Calculations on Ni₄IrPd₃ in I4/mmm, #139 with DFT-r2SCAN yield a shear modulus of 81.8 GPa, a Young's modulus of 217 GPa, a Poisson ratio of 0.33, a density of 12 g/cm³, a hydrostatic bulk modulus of 206 GPa and a universal anisotropy index of 1.1.